r2SCAN meta-GGA run on MgSiSbAs in #24 finished: density = 3.883 g/cm³, mean distance to the nearest neighbour = 2.502 Å, lattice constant a = 6.074 Å, lattice constant b = 6.216 Å, lattice constant c = 11.29 Å, mean distance from the Mg site to its 4 nearest neighbours = 2.721 Å
rVV10 run on C46H44N6S2 in #2 finished: density = 1.323 g/cm³, mean distance to the nearest neighbour = 1.158 Å, lattice constant a = 9.722 Å, lattice constant b = 9.954 Å, lattice constant c = 10.71 Å, mean distance from the S site to its first shell of neighbours = 1.665 Å
r2SCAN meta-GGA run on Ni4Sn3Sb in #15 finished: density = 8.701 g/cm³, mean distance to the nearest neighbour = 2.557 Å, lattice constant a = 7.881 Å, lattice constant b = 13.68 Å, lattice constant c = 6.402 Å, β of the conventional cell = 128.0 °
r2SCAN meta-GGA run on YHfPt6 in #38 finished: density = 17.99 g/cm³, mean distance to the nearest neighbour = 2.807 Å, lattice constant a = 8.098 Å, lattice constant b = 5.724 Å, lattice constant c = 17.18 Å
r2SCAN meta-GGA run on ordered Hg0.5Zn0.5Se0.875Te0.125 in #156 finished: density = 6.764 g/cm³, mean distance to the nearest neighbour = 2.542 Å, lattice constant a = 4.199 Å, lattice constant c = 28.04 Å, mean distance from the Hg site to its 4 nearest neighbours = 2.682 Å
DFT (PBEsol) run on CeRhCoSnSi in Imm2 finished: density = 8.377 g/cm³, mean distance to the nearest neighbour = 2.497 Å, lattice constant a = 4.040 Å, lattice constant b = 4.107 Å, lattice constant c = 10.72 Å, mean distance from the Ce site to its 22 nearest neighbours = 3.490 Å
r2SCAN meta-GGA run on TiZr3C3 in #160 finished: density = 5.949 g/cm³, mean distance to the nearest neighbour = 2.233 Å, lattice constant a = 3.290 Å, lattice constant c = 31.94 Å, mean distance from the Zr site to its first shell of neighbours = 2.347 Å
HSE06 hybrid DFT run on ordered KCaAs0.25P0.75 in #38 finished: density = 2.094 g/cm³, mean distance to the nearest neighbour = 3.008 Å